DFT results

thorium monosilicide (ThSi) (No. 62), La replacing Th (LaTh), substituted fraction x = 1/16
functional: r2SCAN+SOC
density of states within about 0.4 eV of the Fermi level: 0.658 states/eV per atom

fluorite cadmium fluoride(111) surface (No. 225), t_film = 15.8 Å
functional: HSE06@PBE
ionization potential: 9.96 eV
experimental value: CdF2 (Fm-3m): ionisation energy = 11.7 eV (photoemission threshold, UPS)